DFT results

We ran PBEsol+D3(BJ) on MgCdGe2P4 (I-4) (remark: doubtful: it includes the strain energy of another functional's geometry) and found that its formation energy referenced to the I-42d phases of MgGeP<sub>2</sub> and CdGeP<sub>2</sub> is -1.134 meV per atom.